Simulation summary

SiO<sub>2</sub> layer on Si(001), Si dangling bond (backed by three Si, a model of the Pb1 centre) with As in place of the Si near the interface, 0.7 Å on the silicon side of interface no. 2 | HSE06 (remark: one site in one model; not checked against measurements) | passivation reaction energy (negative if exothermic) exchanging atoms with grey As and Si (Fermi level at mid-gap of Si): -1.45 eV